Calculated properties

tetragonal CaSr₃H₈ (I4/mmm) by PBEsol (remark: doubtful: the gap is so narrow that the bands may be inverted) -> hole effective mass (harmonic mean over directions) 0.293 m0